Task: estimate the transition-state theory on optB88-vdW//r2SCAN+rVV10 result for the reaction O-H* + Hf(MeCp)2Me2 → O-Hf(MeCp)2Me* + CH4 (Hf(MeCp)2Me2 = dimethylbis(methylcyclopentadienyl)hafnium) at a full inhibitor layer of (dimethylamino)trimethylsilane (bound by SiMe3(NMe2) + H* → SiC3H9* + C2H7N; 2.8 per nm²), less one molecule per cell, on amorphous SiO2 surface with an OH density of 4.1 nm⁻² (10 Pa gas pressure, 1.45 nm² cell) (remark: not checked against measurements; one patch of a glass that a learned potential made; the slab has a lower form; with estimated vibrations).
Answer: activation energy for reaction out of the adsorbed state from the Arrhenius equation at 250 °C 1.09 eV, log10 k_fwd (k_fwd in s⁻¹, adsorbed reactant) at 250 °C 1.7, log10 of the back-reaction rate constant in s⁻¹ at 250 °C -6.0 and decadic logarithm of the reaction probability per incident molecule at 250 °C -6.9

Task: estimate the transition-state theory on ωB97M-V//r2SCAN+rVV10 result for the reaction CF3COOH → O2CCF3* + H* (opening one of the surface's Si-N bonds) on amorphous Si3N4 with surface densities of 4.3 NH2 and 4.3 NH per nm² (10 Pa gas pressure, 1.16 nm² cell) (remark: r2SCAN+rVV10 missed its lab check on sticking probabilities; its edge-sharing tetrahedra may be unusually reactive; one patch of a glass that a learned potential made; the slab has a lower form; with estimated vibrations).
Answer: activation energy for reaction out of the adsorbed state from the Arrhenius equation at 250 °C 0.03 eV, log10 k_fwd (k_fwd in s⁻¹, adsorbed reactant) at 250 °C 12.2, log10 of the back-reaction rate constant in s⁻¹ at 250 °C 7.3 and log10 of the forward turnover frequency in s⁻¹ at 250 °C, neglecting the reverse reaction 4.3

Q: What does transition-state theory on optB88-vdW//r2SCAN+rVV10 give for the reaction Ru(chd)(CO)3 → Ru(chd)(CO)2* + CO* (Ru(chd)(CO)3 = tricarbonyl(1,3-cyclohexadiene)ruthenium) at a full inhibitor layer of pyridine (bound by pyridine → pyridine*; 2.5 per nm²) on Ru (0001), bare (10 Pa gas pressure, 1.57 nm² cell) (remark: not checked against measurements; from a constrained structure, not a true saddle; the inhibitors move aside, over an unknown barrier; the rate leaves out the wait in a deeper state, so may be far too fast; the top may be a constrained point on the way into the layer; with estimated vibrations)?
A: The activation energy for reaction out of the adsorbed state from the Arrhenius equation at 250 °C is 1.38 eV, the log10 k_fwd (k_fwd in s⁻¹, adsorbed reactant) at 250 °C is -2.7, the log10 of the back-reaction rate constant in s⁻¹ at 250 °C is -13.1 and the decadic logarithm of the reaction probability per incident molecule at 250 °C is -14.3.

Q: What does transition-state theory on rev-vdW-DF2//r2SCAN+rVV10 give for the reaction [C8H18O3P]H* + HfCp(NMe2)3 → [C8H18O3P]Hf(C5H5)(NMe2)2* + HNMe2 (HfCp(NMe2)3 = (cyclopentadienyl)tris(dimethylamido)hafnium) at a full inhibitor layer of octylphosphonic acid (bound by OctPO3H2 → PC8H18O3* + ½ H2; 5.4 per nm²) on bare W(110) (1.48 nm² cell, gas at 10 Pa) (remark: not checked against measurements; from a constrained structure, not a true saddle; with estimated vibrations)?
A: The activation energy for reaction out of the adsorbed state from the Arrhenius equation at 250 °C is 9.94 eV, the log10 k_fwd (k_fwd in s⁻¹, adsorbed reactant) at 250 °C is -87.6 and the decadic logarithm of the reaction probability per incident molecule at 250 °C is -102.7.